First-principles data

According to LAK on r2SCAN geometries, an O atom (bonded to 2 Ga and 2 Zn; 3.97 Å from the defect) at an O vacancy holding two H (charge +2; as one H on metal and a hydroxyl; the missing O was bonded to 2 In, 1 Ga and 1 Zn; nearest metals Ga at 1.7 Å, Zn at 2.0 Å, In at 2.6 Å, In at 2.9 Å and Ga at 3.1 Å) in amorphous InGaZnO4 of low density (5.53 g/cm³) (remark: such values missed their lab check; a learned potential made the glass) has a ¹⁷O C_Q of 3.71 MHz.